Simulation summary

Task: estimate the r2SCAN molecular dynamics result for one impact of a neutral 50 eV Ar atom on Si(111)-CH3 with 100 % atop coverage of the top Si atoms (at normal incidence onto a 0 K slab, aimed 0.1 Å from the highest Si, flight line 0.96 Å from H (height 2.3 Å above the top) and 0.99 Å from H (height 2.3 Å above the top)) (remark: one trajectory, not a mean).
Answer: Ar projectile depth at deepest penetration (from the topmost host atom, positive downward) 0.71 angstrom, r_min(projectile–C) over the trajectory 1.33 angstrom, r_min(projectile–H) over the trajectory 1.72 angstrom, r_min(projectile–Si) over the trajectory 2.31 angstrom, maximum recoil energy Er,max of Si slab atoms 15.07 eV and maximum recoil energy Er,max of C slab atoms 13.58 eV

Task: estimate the r2SCAN molecular dynamics result for one impact of a neutral 15 eV Ar atom on one-layer-thick 2D WS2 (normal incidence, aimed at a point 0.1 Å from the middle of the widest gap between the top atoms, trajectory passing 1.73 Å and 1.87 Å from two topmost S atoms, slab at 0 K) (remark: one trajectory, not a mean).
Answer: Ar projectile depth at deepest penetration (from the topmost host atom, positive downward) -0.43 angstrom, r_min(projectile–S) over the trajectory 2.12 angstrom, r_min(projectile–W) over the trajectory 2.72 angstrom, maximum recoil energy Er,max of S slab atoms 0.93 eV and maximum recoil energy Er,max of W slab atoms 1.13 eV

Q: What does r2SCAN molecular dynamics give for one impact of a neutral 50 eV Ar atom on uncovered amorphous Al2O3 surface (along the surface normal, targeted 0.1 Å off the highest Al atom, path 0.10 Å from Al (0.5 Å below the top) and 1.69 Å from O (at the top), 0 K slab) (remark: one trajectory, not a mean; a learned potential made the glass)?
A: The Ar projectile depth at deepest penetration (from the topmost host atom, positive downward) is -0.39 angstrom, the r_min(projectile–Al) over the trajectory is 1.33 angstrom, the r_min(projectile–O) over the trajectory is 1.95 angstrom, the maximum recoil energy Er,max of Al slab atoms is 35.86 eV and the maximum recoil energy Er,max of O slab atoms is 14.77 eV.